At the harmonic phonons (r²SCAN+U, with PBEsol+U's Born charges) level, ordered Hf0.5Ti0.5F3 [Fm-3m] shows a lowest q = 0 optical phonon wavenumber at the r2SCAN+U level (negative for an unstable mode) of 11 1/cm, a highest Γ-point phonon frequency without LO-TO splitting (r2SCAN+U) of 638 1/cm, a minimum phonon frequency over cell-doubling q-points calculated with r2SCAN+U (negative values indicate imaginary modes) of 13 1/cm, a largest imaginary phonon frequency (r2SCAN+U, reported as negative, 0 if none) of 0 1/cm, an upper limit of the r²SCAN+U phonon spectrum of 643 1/cm and a ⟨ωph⟩ (r2SCAN+U) of 258 1/cm.
At the r²SCAN+DMFT at 600 K with a fixed double counting level, Ni4Pd4Te [I4/mmm] (double counting: fixed, bands: r2scan, kelvin: 600) shows a magnetic-ion contribution to the states at the poorer edge of the DMFT gap (0 if there is no gap or a wide band sets it) of 0.00 %.
According to DFT-PBEsol, LiV3Mo6N12 [P21/c] has a D_calc of 7.06 g/cm3, an energy relative to competing phases of 28 meV atom⁻¹ and a density of states at the Fermi energy of 0.44 per eV per atom.
According to DFT-r2SCAN, Sc2WNiOs4B2 [P4/mbm] has a modulus of rigidity (G) of 150 GPa and a Young's modulus of 380 GPa.
At the AFQMC on cohesion (with the RPA's size correction) level, Y2(CN2)3 [C2/m] shows an atomisation energy per atom calculated with AFQMC of 6.37 eV/atom and a correlation share of E_coh of 36 %.
At the DFT-r2SCAN level, MoN2 [P-6m2] shows an E_form of -0.38 eV/atom.
According to DFT-r2SCAN, the (103) facet of YPaIr [Pnma] has a surface energy γ of 1.36 J/m^2.
According to DFT-r2SCAN, the (0001) facet of MgB4O7 [P6122] has a surface energy γ of 0.51 J/m^2.